First-principles data

PET-MAD-S 1.6 (machine-learned potential) gives a neutral Pt-on-Cu antisite (site 1 of 3) in PtPd4Cu3 [Pmma] (32-atom cell, from the pure elements) a formation energy E_f of -0.02 eV.
MS-B86bl gives a neutral Y vacancy in Y3NiAl3Ge2 [P31m] (27-atom cell, from the pure elements) (remark: doubtful: it includes the strain energy of another functional's geometry) a formation energy E_f of 3.12 eV.
r2SCAN+D3(BJ)+SOC predicts that a neutral cadmium interstitial in Cd₃Hg₂Te₅ [Cm] (30-atom supercell, referenced to the pure elements) (remark: doubtful: it includes the strain energy of another functional's geometry) has a formation energy E_f of 0.64 eV.
DFT (PBEsol) gives the neutral oxygen vacancy in lithium gallate (LiGaO₂) [I4̄2d] (32-atom supercell, referenced to the pure elements) a formation energy E_f of 4.23 eV.
DFT (PBEsol) predicts that a neutral phosphorus interstitial in In₃N₂P [P1] (24-atom supercell, referenced to the pure elements) (remark: doubtful: it includes the strain energy of another functional's geometry) has a formation energy E_f of 2.35 eV.
r2SCAN+SOC gives the neutral aluminum vacancy in LaIrAl [Pnma] (24-atom supercell, referenced to the pure elements) (remark: doubtful: it includes the strain energy of another functional's geometry) a formation energy E_f of 2.18 eV.
SevenNet-l3i5 (machine-learned potential) predicts that the neutral selenium vacancy (next to 1 Hf and 2 Ti) in a sheet of HfTiVSe₆ (27-atom supercell, referenced to the pure elements) has a formation energy E_f of 1.32 eV.
r2SCAN meta-GGA gives neutral hydrogen in an interstitial position in In₂GaAl₃As₆ [P31m] (36-atom supercell, referenced to the pure elements) (remark: doubtful) a formation energy E_f of 2.02 eV.